First-principles data

Formula  Symmetry  Case  Theory  Remark  Result
non-crystalline In–Ga–Zn oxide with [In]:[Ga]:[Zn] = 2:3:1  -  O atom (of a hydroxyl; neighbours Zn at 2.01 Å (which has 5 O), Ga at 2.16 Å (5 O), In at 2.31 Å (5 O); H at 0.967 Å; 0.97 Å from the defect) at interstitial H (charge -1; as a hydroxyl; nearest metals Zn at 2.4 Å, In at 2.5 Å, In at 2.5 Å, Ga at 2.7 Å and Ga at 2.7 Å)  LAK ΔSCF on r²SCAN geometries  a learned potential made the glass; metals trap two of the electrons, and in HSE06 such forms are almost never as stable as charge +1; without the cell's charged background, about 0.2 eV higher per unit of positive charge  core-level O 1s binding-energy shift (relative to its element's mean in the defect-free film) 1.12 eV
a-HfO2-coated WSe2 monolayer  -  O atom (bonded to 3 Hf at 2.03 to 2.24 Å; 2.1 Å from the defect's centre; 1.3 Å into the amorphous HfO2 from the interface) at an O vacancy (charge 0; 1.5 Å into the amorphous HfO2 from the interface) in a stack  PBEsol ΔSCF on HSE06+D3(BJ) geometries  atoms' shifts narrowly missed their lab check; one small model of the interface  core-level O 1s binding-energy shift (relative to the mean line inside the amorphous HfO2 without the defect) -0.60 eV; initial-state part of the O 1s shift (relative to the mean line inside the amorphous HfO2 without the defect) -0.22 eV; final-state (screening) part of the O 1s shift (relative to the mean line inside the amorphous HfO2 without the defect) -0.38 eV
amorphous GaZnO_x (Ga/Zn = 2/1)  -  O atom (neighbours Ga at 1.89 Å (which has 5 O), Ga at 1.90 Å (4 O), Zn at 2.02 Å (4 O), Zn at 2.09 Å (4 O); 3.89 Å from the defect) at an O vacancy (charge +2; the missing O was bonded to 2 Ga and 2 Zn; nearest metals Ga at 2.1 Å, Ga at 2.3 Å, Zn at 2.4 Å, Zn at 2.7 Å and Ga at 3.6 Å)  LAK ΔSCF on r²SCAN geometries  not checked against measurements; a learned potential made the glass; without the cell's charged background, about 0.2 eV higher per unit of positive charge  core-level O 1s binding-energy shift (relative to its element's mean in the defect-free film) 0.09 eV
ordered Hf0.5Zr0.5O2  Pc, No. 7  silicon-for-hafnium substitution adjacent to a strontium-for-hafnium substitution, polar orthorhombic phase, Hf and Zr in alternate (001) planes, charge -2, atom: O with 1 Si at 1.66 Å, 1 Zr at 2.16 Å and 1 Sr at 2.46 Å, 1.7 Å from the defect  r²SCAN ΔSCF  such values missed their lab check  core-level O 1s binding-energy shift (relative to the same site in the perfect crystal) 0.16 eV; core-level O 1s binding-energy shift (relative to the mean over O's sites in the perfect crystal) -0.06 eV; initial-state part of the O 1s shift (relative to the same site in the perfect crystal) -0.22 eV; final-state (screening) part of the O 1s shift (relative to the same site in the perfect crystal) 0.38 eV
bare β-Si3N4 (0001) surface  -  O atom (bonded to H and O, and to Si of the surface) of intact adsorbed H2O2, coverage 0.67 per nm²  HSE06 ΔSCF on r²SCAN+rVV10 geometries  not checked against measurements; the surface is metastable, as it has a lower form; at best metastable, as a reacted form is lower; less sure, as electrons probably drifted into a level that the hole pulls down  core-level O 1s binding-energy shift (relative to O bonded to H and O in gaseous H2O2) 0.42 eV
amorphous SiO2 on amorphous InGaZnO4  -  O atom (bonded to 1 Si at 1.59 Å and 1 Zn at 1.88 Å with an angle of 134°; 1.7 Å from the defect's centre; 0.7 Å into the amorphous InGaZnO4 from the interface) at interstitial H (charge +1; 2.5 Å into the amorphous InGaZnO4 from the interface) in a stack  PBEsol ΔSCF on HSE06 geometries  atoms' shifts narrowly missed their lab check; one small model of the interface  core-level O 1s binding-energy shift (relative to the same atom without the defect) 0.51 eV; initial-state part of the O 1s shift (relative to the same atom without the defect) 0.63 eV; final-state (screening) part of the O 1s shift (relative to the same atom without the defect) -0.12 eV
Si(001)/SiO2/ZrO2 stack  -  O atom (bonded to 1 Si at 1.61 Å and 1 Zr at 2.05 Å with an angle of 95°; 2.1 Å from the defect's centre; 2.4 Å into the amorphous SiO2 from the SiO2/ZrO2 interface nearest the channel's upper face) at interstitial H (charge -1; 2.8 Å into the amorphous SiO2 from the Si/SiO2 interface at the channel's upper face) in a stack  PBEsol ΔSCF on HSE06 geometries  atoms' shifts narrowly missed their lab check; one small model of the interface; atoms move off their sites  core-level O 1s binding-energy shift (relative to the same atom without the defect) -2.12 eV; initial-state part of the O 1s shift (relative to the same atom without the defect) -1.54 eV; final-state (screening) part of the O 1s shift (relative to the same atom without the defect) -0.58 eV
amorphous InZnO_x (In/Zn = 1/5)  -  O atom (of a hydroxyl; neighbours Zn at 2.06 Å (which has 4 O), Zn at 2.14 Å (5 O), Zn at 2.15 Å (4 O); H at 0.976 Å; 0.98 Å from the defect) at interstitial H (charge -1; as a hydroxyl; nearest metals Zn at 2.4 Å, Zn at 2.5 Å, Zn at 2.7 Å, Zn at 2.8 Å and In at 2.8 Å)  r²SCAN ΔSCF  a learned potential made the glass; it may ionize in a larger cell; metals trap two of the electrons, and in HSE06 such forms are almost never as stable as charge +1; includes a lasting rearrangement of the glass; without the cell's charged background, about 0.2 eV higher per unit of positive charge  core-level O 1s binding-energy shift (relative to its element's mean in the defect-free film) 1.41 eV
amorphous Al2O3 on β-Ga2O3(-201)  -  O atom (bonded to 1 Al at 1.78 Å and 2 Ga at 1.85 to 2.02 Å; 1.9 Å from the defect's centre; 0.7 Å into the amorphous Al2O3 from the interface) at an O vacancy (charge +2; 0.8 Å into the β-Ga2O3 from the interface) in a stack  HSE06 ΔSCF  atoms' shifts narrowly missed their lab check; one small model of the interface; the glass has partly ordered; includes a wider rearrangement of the stack  core-level O 1s binding-energy shift (relative to the same atom without the defect) 0.62 eV
Al2O3 on Al0.25Ga0.75N(0001)  -  added O atom (bonded to 1 H at 0.96 Å, 1 Ga at 1.84 Å and 1 Al at 1.96 Å; 0.7 Å into the amorphous Al2O3 from the interface at the Ga face (0001) of Al0.25Ga0.75N) at a Ga dangling bond (backed by three N) with added OH (charge 0; 0.3 Å into the amorphous Al2O3 from the interface at the Ga face (0001) of Al0.25Ga0.75N) in a stack  HSE06 ΔSCF  atoms' shifts narrowly missed their lab check; one small model of the interface; the glass has partly ordered  core-level O 1s binding-energy shift (relative to the mean line inside the amorphous Al2O3 without the defect) 1.07 eV
amorphous InGaO_x (In/Ga = 1/1)  -  O atom (of a hydroxyl; neighbours In at 2.11 Å (which has 5 O), In at 2.18 Å (5 O), In at 2.27 Å (6 O); H at 0.995 Å; 0.99 Å from the defect) at interstitial H (charge -1; as a hydroxyl; nearest metals Ga at 2.3 Å, Ga at 2.6 Å, In at 2.6 Å, Ga at 2.7 Å and In at 2.7 Å)  LAK ΔSCF on r²SCAN geometries  a learned potential made the glass; metals trap two of the electrons, and in HSE06 such forms are almost never as stable as charge +1; includes a lasting rearrangement of the glass; without the cell's charged background, about 0.2 eV higher per unit of positive charge  core-level O 1s binding-energy shift (relative to its element's mean in the defect-free film) 0.76 eV
SiO2 on Si(001) (model 3)  -  O atom (bonded to 2 Si at 1.64 to 1.65 Å with an angle of 142°; 2.3 Å from the defect's centre; 0.1 Å into the Si from the interface) at a regular Si-Si bond with added O (charge 0; 1.5 Å into the Si from the interface) in a stack  r²SCAN ΔSCF on HSE06 geometries  atoms' shifts narrowly missed their lab check; one small model of the interface  core-level O 1s binding-energy shift (relative to the same atom without the defect) 0.32 eV